Computed values

DFT-r2SCAN run on (01-12)-oriented Zr7Sr2O16 surface [R-3], terminated by O over O, O, Zr and Sr finished: occupied surface-state energy referenced to the valence band top = 0.78 eV, energy of the lowest unoccupied surface state below the CBM = 0.27 eV, isotropic part of the surface stress tensor (positive for tension) = 1.1 N/m